Calculated properties

We ran r²SCAN on the (10-12) surface of TiMnFe4 [P-3m1] and found that its specific surface energy is 2.19 J/m2.